Compound & Space group & Functional & Computed smallest direct gap [eV] & Computed E_g^SOC [eV] \\
\hline
Cs4InGa3Se8 & Cc, No. 9 & HSE06 & 2.76 & 2.69 \\